First-principles data

PET-OMat-S (machine-learned potential) predicts that LiPbTiH6 (P42/mmc) has a volume per atom of 11.6 Å^3/atom.
WC gives Ga2AlBN2As2 (P3m1) a volume per atom of 14.7 Å^3/atom.